[r2SCAN] Mg at the coincidence interface of Ir(111) with Ti-terminated TiN(111), one solute atom per 1.02 nm², matched at 16:13 surface cells, rotated by 13.9°, TiN strained by 0.8% and 0.8% (remark: not checked against measurements; an idealized interface, with no sites tried inside the TiN; the conductor would break within itself first): free-surface segregation energy from a substitutional site in bulk Ir (negative if bound) (solute on the Ir fracture surface) = -0.95 eV
[r2SCAN molecular dynamics] initially bare Si(100), with buckled dimers (p(2×2)), then modified (added Br: 3.4 per nm²), recoil ejection of SiBr from the surface, kick along the outward normal to the group SiBr as a whole, which has 3 Si-Si bonds to the surface and whose Si lies 2.08 Å below the highest atom, 1.18 nm² cell at 0 K, one trajectory after a recoil of 17.28 eV: rise of the SiBr (at 77.08 fs) = 3.54 Å, rise of the SiBr (at 90.42 fs) = 4.05 Å, rise of the SiBr (at 103.6 fs) = 4.55 Å
[HISS] alpha-quartz silica (P3₂21), nearest-neighbor Ge_Si–Hᵢ pair, total magnetization (μB): 1 for q = 0, 0 for q = -1 (remark: it has rearranged away from the named sites; one charge is never the lowest (negative U); this method missed its lab check): transition level above valence band (0/-1) = 5.28 eV, transition level below conduction band (0/-1) = 3.69 eV
[r2SCAN+rVV10//rev-vdW-DF2] SiH₃Cl adsorbate on the Si termination of NbSi₂(101̄2) with an existing N(CH₃)₂ adlayer (3.9 N(CH₃)₂ nm⁻²), A = 1.53 nm² (remark: the same calculation in rev-vdW-DF2 missed its lab check on clean surfaces; an adsorbed state may be short-lived; it binds differently on the clean surface): change in adsorption energy from the clean surface (positive if weaker) = 0.69 eV